Crystal; Case; Functional; d_min(N-Cu) [Å]; Bader charge qB of the N impurity [e]; Increase in normal expansion over the pure, solute-free grain boundary [Å]
N solute at the Σ19(331)[1-10] STGB in fcc Cu; interstitial occupancy, solute areal density of 3.59×10¹⁴ cm⁻²; DFT (r2SCAN); 2.01; -1.07; 0.16